DFT results

## pristine copper (111) substrate, surface Cu atom (bonded to 9 Cu, and to Si of the adsorbate; level with the adsorbate-free surface's top heavy atom) beside intact adsorbed SiF3, at a coverage of 1.14/nm²
RPBE ΔSCF on r²SCAN+rVV10 geometries results
remark: its lab check passed, but had no case like this
core-level Cu 2p3/2 binding energy (from the Fermi level, calibrated to one measured line): 933.24 eV
core-level Cu 2p3/2 binding-energy shift (relative to the substrate's own line): 0.43 eV

## Cu2O(111) (clean surface), surface Cu atom (bonded to O, and to O of the adsorbate; 0.6 Å below the adsorbate-free surface's top heavy atom) beside intact adsorbed EtOH, at a coverage of 0.81/nm²
r²SCAN ΔSCF on r²SCAN+rVV10 geometries results
remark: its lab check passed, but had no case like this; another termination may be more stable; the surface is metastable, as it has a lower form; includes a rearrangement of the slab; its calibration, in a metal, may not carry over; less sure for a transition metal in a compound
core-level Cu 2p3/2 binding energy (from the vacuum level of the adsorbate-free surface, calibrated to one measured line): 937.69 eV